First-principles data

Task: estimate the r²SCAN result for Au4Mg3Ge in No. 166.
Answer: Mg–Au nearest-neighbor distance 2.80 angstrom and Au–Ge nearest-neighbor distance 2.85 angstrom

Q: What does r2SCAN+rVV10 give for ZnSb (zinc monoantimonide) in No. 44?
A: The average net Bader charge per Zn atom is 0.32 e and the average net Bader charge per Sb atom is -0.32 e.